Computed values

PbSnPd4Ge2 (space group P21), (2,2) superlattice | r2SCAN | density 10.19 g/cm³ | mean distance to the nearest neighbour 2.580 Å | lattice constant a 6.363 Å | lattice constant b 6.364 Å | lattice constant c 7.221 Å | β of the conventional cell 90.04 °
AlIn3As4 (space group Amm2) | PBE | density 4.984 g/cm³ | mean distance to the nearest neighbour 2.580 Å | lattice constant a 4.287 Å | lattice constant b 8.587 Å | lattice constant c 12.15 Å | mean distance from As to its 4 nearest neighbours 2.630 Å
HfTiNb2C2N2 (space group P3m1), 1 + 1 superlattice | r2SCAN | density 8.811 g/cm³ | mean distance to the nearest neighbour 2.203 Å | lattice constant a 3.073 Å | lattice constant c 10.70 Å | mean distance from Ti to its 6 nearest neighbours 2.192 Å | mean distance from Hf to its 6 nearest neighbours 2.255 Å
PdCuNi2Co2 (space group P3m1), (2,2) superlattice | PBE | density 9.369 g/cm³ | mean distance to the nearest neighbour 2.488 Å | lattice constant a 2.577 Å | lattice constant c 24.97 Å | mean distance from Cu to its 12 nearest neighbours 2.566 Å | mean distance from Pd to its 12 nearest neighbours 2.624 Å
SnZrHfSiO8 (space group I-4m2), (1,1) superlattice | r2SCAN | density 6.283 g/cm³ | mean distance to the nearest neighbour 1.838 Å | lattice constant a 6.714 Å | lattice constant c 6.385 Å | mean distance from Hf to its 4 nearest neighbours 2.189 Å | mean distance from Zr to its 4 nearest neighbours 2.068 Å
GaInNAs (space group Pm), (1,1) superlattice | PBEsol | density 6.033 g/cm³ | mean distance to the nearest neighbour 2.157 Å | lattice constant a 6.320 Å | lattice constant b 3.670 Å | lattice constant c 6.490 Å | β of the conventional cell 90.30 °
Co2CaSrO4 (space group P4/mmm), (1,1) superlattice | PBE | density 5.129 g/cm³ | mean distance to the nearest neighbour 2.078 Å | lattice constant a 3.830 Å | lattice constant c 6.832 Å | mean distance from Ca to its 8 nearest neighbours 2.498 Å | mean distance from Sr to its 8 nearest neighbours 2.636 Å
GaAlN2 (space group P-4m2), (3,3) superlattice | r2SCAN | density 4.753 g/cm³ | mean distance to the nearest neighbour 1.914 Å | lattice constant a 3.137 Å | lattice constant c 13.28 Å | mean distance from Al to its 4 nearest neighbours 1.898 Å | mean distance from Ga to its 4 nearest neighbours 1.942 Å